{"compound": "monoclinic GaLaN2", "space_group": "No. 14", "method": "MPB, on r2SCAN with the gap of HSE06", "min. pitch of two adjacent waveguides operating at 532 nm [nm]": 563}